Simulation summary

perovskite CaTiO3, (001) film at -2% biaxial strain, space group Pm, pseudocubic axes a ≤ b, single domain at 0 K and fixed strain; r²SCAN+rVV10 with PBEsol's Born charges and ε∞ (remark: this method missed its lab check; seems to include a switch that may be irreversible; the cell is polar, so this may be a frozen ferroelectric's response; r2SCAN+rVV10 overestimates undoped CaTiO3's permittivity); ΔD/(ε0 ΔE) normal to the film between E = ±1 MV/cm: 296; induced polarization along the film normal at E = 1 MV/cm (stiffer bias polarity): 5.13 μC/cm2; ESD (1 MV/cm, field normal to film, stiffer sense): 2.39 J/cm³
amorphous InGaZnO4 generated with a cooling rate of 3 K/ps, O atom (bonded to 2 Ga and 1 Zn; 3.40 Å from the defect) at interstitial H (charge +1; as a hydroxyl; nearest metals Zn at 2.6 Å, Ga at 2.6 Å, Zn at 2.7 Å, In at 2.8 Å and In at 3.2 Å); r2SCAN (remark: not checked against measurements; a learned potential made the glass; includes a lasting rearrangement of the glass; without the cell's charged background, about 0.2 eV higher per unit of positive charge; with the core hole its sign may differ); initial-state O 1s core-level binding energy shift relative to the O average in the defect-free film: 0.38 eV; initial-state contribution to the O 1s binding energy shift, referenced to the same atom with no defect present: 0.24 eV
aqueous cleavage of the Si-F bond of Si(OSiH3)3-F (a cluster model of fluorinated SiO2) by HO2⁻ (keeping its O-O bond), extra explicit waters: 3, etchant: 1 M, mechanism: associative; ωB97M-V/SMD//B3LYP-D4 (remark: this method missed its lab check); reactant complex (RC) electronic energy relative to infinitely separated reactants: -46.5 kJ/mol; electronic energy change on forming the intermediate adduct from the isolated reactants: -96.5 kJ/mol; relative electronic energy of TS2 (Si-F scission, separated reactants as zero): -64.1 kJ/mol; electronic energy of the product complex relative to the isolated reactants: -73.3 kJ/mol
quartz (silicon(IV) oxide) (No. 154), carbon replacing oxygen, most stable configuration of each charge state; DD-r²SCAN (remark: the supercell may bias an open shell's anisotropy; not checked against measurements); min eig(Pij), elastic dipole tensor, q = -1, EF − E_VBM = 0 (positive for expansion): -1.0 eV; middle eigenvalue of the elastic dipole tensor, charge state -1, EF at the valence band maximum (positive for lattice expansion): 1.4 eV; largest principal value of the elastic dipole tensor in charge state -1 with the Fermi level at the VBM (positive for lattice expansion): 6.3 eV
amorphous HfO2 with 6.7 OH per nm², surface Hf atom (bonded to 6 O, and to O of the adsorbate; 3.1 Å below the adsorbate-free surface's top heavy atom) beside intact adsorbed MoO2Cl2, coverage 0.84 per nm²; HSE06 ΔSCF on r²SCAN+rVV10 geometries (remark: its lab check passed, but had no case like this; one small patch, and a learned potential made the glass; less sure for a transition metal in a compound); XPS chemical shift of Hf 4f7/2 from the substrate component: 0.61 eV
Mg-Hf co-doped wurtzite AlN with 16.7% Mg and 16.7% Hf on the cation sites, fully relaxed, single Al32Mg8Hf8N48 SQS; r2SCAN; √(C33^D/ρ): 7.70 km/s
Sr3Ti2O7 in the Ruddlesden-Popper structure, (001) film clamped to the lattice of SrMoO3, space group Fmm2, the ideal Ruddlesden-Popper cell's axes a ≤ b, single domain at 0 K and fixed strain; r²SCAN+rVV10 with PBEsol's Born charges and ε∞ (remark: this method missed its lab check; functionals give different space groups; the cell is polar, so this may be a frozen ferroelectric's response); mean zero-frequency dielectric permittivity ε(0): 119; out-of-plane static κ: 24.0; static dielectric tensor component εaa: 167; static εr along b: 167; εc(0): 24.0
A15 Mo3Ga, r2SCAN lattice parameters and atomic positions; HSE06 + Boltzmann transport with a constant relaxation time (remark: the same calculation in r2SCAN missed its lab check on Hall coefficients for a constant mean free path); ordinary Hall coefficient R0 in the weak-field limit at 295 K (negative for electron-like carriers): -1.11 ×10⁻¹⁰ m³/C
H/Si(110) (H-capped everywhere but the reacting site), band of the Si-Cl stretch of Cl bonded to Si (one mode per cell) at the reacting site before the step SiH2Cl* → SiH* + HCl(g) (at two bonded surface atoms (Si-SiH2Cl and Si-H)), A_cell = 1.3 nm²; r²SCAN+rVV10 (remark: not checked against measurements; this method's intensities are noisy on Si and Ge, and weak ones by twofold or more); IR band intensity per simulation cell (electric field along the surface normal): 28 km/mol
F at an interstitial site in amorphous In-Ga-Zn oxide (In:Ga:Zn = 3:1:1 at. ratio), site of a threefold-coordinated fluoride anion at charge -1, F–In distances of 2.24, 2.43 and 2.49 Å, Fermi energy at the conduction band edge, with respect to ½F2; r2SCAN (remark: a learned potential made the glass; not checked against measurements; one site in one model); defect formation energy E^f[X^q] for q = -1: -2.94 eV
H substituting for one Si atom at a depth of 3.0 Å in Si-terminated NiSi2(111), H sits at the side of the vacancy, whose formation is included; r²SCAN+rVV10 on rescaled rev-vdW-DF2 geometries (remark: the same calculation in rev-vdW-DF2 missed its lab check on pure metals); substitution energy (H taken from gaseous ½ H2, Si returned to solid Si): 1.00 eV; ΔE_seg (this site minus the equivalent site at 4.6 Å depth): -0.07 eV
the aqueous cleavage of the Si-N bond of Si(NH2)3-N(CH3)2 (a cluster model of SiCN) by water (helped by H3PO4), 3 further explicit waters, etchant at 1 mol/L, associative path; r²SCAN-D4/SMD//B3LYP-D4 (remark: this method missed its lab check; probably overstates the barrier, as another protonated group would leave first; ωB97M-V's Si-N barriers are far below those from measured etch rates); Gibbs energy of activation at 25 °C taken as the largest increase from the reactants or any preceding minimum on or off the reaction path: 81.6 kJ/mol; log10 of the Eyring rate constant per bond (s⁻¹) at 25 °C and 1 M etchant: -1.5